PBEsol gives AuRhS2 (space group P2/c) an average distance between Rh and its 6 nearest neighbours of 2.353 Å.

r2SCAN gives Na2RhSbSe4 (space group P21/m) (2 + 2 superlattice) an average distance between Rh and its 6 nearest neighbours of 2.550 Å and an average distance between Sb and its 6 nearest neighbours of 2.873 Å.